Calculated properties

DFT (PBEsol) predicts that Li3NbS4 (P-43m) (constrained to the Li3CrS4 lattice) has a Poisson's ratio (Hill average) of 0.318, a longitudinal speed of sound in a polycrystal of 3.412 km/s, a transverse speed of sound in a polycrystal of 1.761 km/s and an elastic Debye temperature of 200.7 K.

DFT (PBE) predicts that Ta3MoC4 (Pm-3m) has a Poisson's ratio (Hill average) of 0.231, a longitudinal speed of sound in a polycrystal of 6.889 km/s, a transverse speed of sound in a polycrystal of 4.077 km/s and an elastic Debye temperature of 603.9 K.

DFT (PBEsol) gives TiSiO4 (titanium orthosilicate) (F-43m) (constrained to the ZrSiO4 lattice) a Poisson's ratio (Hill average) of 0.286, a longitudinal speed of sound in a polycrystal of 8.146 km/s, a transverse speed of sound in a polycrystal of 4.456 km/s and an elastic Debye temperature of 517.5 K.

DFT (PBEsol) gives GaB3P4 (P-43m) a Poisson's ratio (Hill average) of 0.182, a Vickers hardness (empirical estimate) of 16.98 GPa, a longitudinal speed of sound in a polycrystal of 9.120 km/s, a transverse speed of sound in a polycrystal of 5.687 km/s and an elastic Debye temperature of 783.5 K.